{"compound": "C14H14O7Zn", "space_group": "P21", "method": "r2SCAN+rVV10", "E_hull [meV atom⁻¹]": 150, "cohesive energy Ec [eV atom⁻¹]": 5.00, "mass density [g/cm³]": 1.81}
{"compound": "C8H10BaN2O7", "space_group": "C2/c", "method": "r2SCAN+rVV10", "E_hull [meV atom⁻¹]": 149, "cohesive energy Ec [eV atom⁻¹]": 4.99, "mass density [g/cm³]": 2.40}